Simulation summary

PbSrFeBiO6 (F-43m, No. 216)
functional: PBE
remark: not the ground state
largest single-site spin moment (m_max): 2.441 μ_B

Mn2Sb2Te5 (P-3m1, No. 164), ↑↓↑↓ spin stacking of (10-11) planes
functional: rev-vdW-DF2
largest single-site spin moment (m_max): 4.072 μ_B
energy referenced to the solution from a ferromagnetic initial guess: -47.87 meV per Mn atom

BaCrO2 (P4/mmm, No. 123)
functional: PBEsol
largest single-site spin moment (m_max): 3.018 μ_B

SrCr2P2O10 (Fddd, No. 70)
functional: PBE+U
largest single-site spin moment (m_max): 2.590 μ_B